formula & space group & case & method & volume [Å³ per atom] \\
\hline
orthorhombic WCrSi4 & Cmmm & (001) biaxial strain, ε = +1.6% & DFT (PBEsol) & 12.9 \\
Cu2SSe & P3m1 & -3% biaxial strain in the (100) plane & SevenNet-l3i5 (machine-learned potential) & 17.9 \\